Simulation summary

CuNiF2 (R-3m, rhombohedral); r²SCAN+U+rVV10; magnetic moment 0.50 Bohr magnetons per atom
SrRhAl4Si2 (P4/mmm, tetragonal); r2SCAN; distance between nearest silicon atoms 2.40 Å; closest Rh–Al contact distance 2.51 Å; closest Sr–Si contact distance 3.20 Å
Pd4CuInP (P4/mmm, tetragonal); r2SCAN; closest Pd–P contact distance 2.43 Å; closest Cu–In contact distance 2.80 Å
YbNi2B2C (I4/mmm, tetragonal); r2SCAN; single-crystal elastic constant C11 283 GPa; single-crystal elastic constant C12 123 GPa; single-crystal elastic constant C13 137 GPa; single-crystal elastic constant C33 304 GPa; single-crystal elastic constant C44 70.0 GPa; single-crystal elastic constant C66 150 GPa
ZrFeAs (I4/mmm, tetragonal); r2SCAN; mean atoms-in-molecules (AIM) basin volume for Zr 14.6 Å³; mean atoms-in-molecules (AIM) basin volume for Fe 12.7 Å³; mean atoms-in-molecules (AIM) basin volume for As 21.4 Å³
RbCeHgTe3 (Cmcm, orthorhombic); r²SCAN+rVV10; average Rb Bader charge 0.80 e; average Ce Bader charge 1.70 e; average Hg Bader charge 0.01 e; average Te Bader charge -0.84 e
Rb4Na2BiSb (P-6m2, hexagonal); r²SCAN+rVV10; m* of holes parallel to the (001) plane 1.9 mₑ; hole mass parallel to the c-axis 5.7 mₑ
α-Ga4GeO8; r2SCAN; first-order pressure coefficient of the electronic gap 53.2 meV/GPa; theoretical band gap volume deformation potential -8.84 eV; theoretical aV (lowest direct gap) -9.01 eV; inverse volume compressibility 166 GPa
Ti2Ta6W (P-3m1); r2SCAN; unscreened plasma frequency 4.33 eV; root mean square (RMS) electron velocity on the Fermi surface 3.33 ×10⁵ m/s; ρ0λ product 9.82 ×10⁻¹⁶ Ω m²; minimum plasma energy ħω_p 4.29 eV; max. plasma freq. 4.39 eV; resistivity × MFP along the best axis 9.37 ×10⁻¹⁶ Ω m²
RbAgZrSe2S (P21/m, monoclinic); r²SCAN+rVV10; electron density-of-states effective mass 1.1 mₑ; conduction-band effective DOS at room temperature 2.7e+19 cm⁻³; energy of the next conduction band above the lowest one 0.18 eV; effective mass of a hole (m*h) 0.78 mₑ; DOS effective mass m*_DOS (holes) 1.4 mₑ; VB effective density of states at room temperature 4.1e+19 cm⁻³
Ni4As3SeS4 (R3, rhombohedral); r2SCAN; g(EF) 0.31 per eV per atom
Ca2MnNbO6 (P21/c, monoclinic); r²SCAN+U; VB1–VB2 splitting in the spin channel of the VBM 0.00 eV
Ag3TiF8 (C222, orthorhombic); r2SCAN; g(EF) 0.40 per eV per atom
CuNiPtS4 (Imma, orthorhombic); r2SCAN; average Cu Bader charge 0.60 e; average Ni Bader charge 0.81 e; average Pt Bader charge 0.55 e; average S Bader charge -0.49 e
SrPtBr6 (C2/c, monoclinic); HSE06; theoretical min. direct gap 2.45 eV; theoretical band gap including spin-orbit coupling 2.34 eV; theoretical smallest same-k valence-to-conduction gap with SOC 2.38 eV
Ca5Se4S (Immm, orthorhombic); HSE06; theoretical min. direct gap 3.28 eV; theoretical band gap including spin-orbit coupling 2.87 eV; theoretical smallest same-k valence-to-conduction gap with SOC 3.15 eV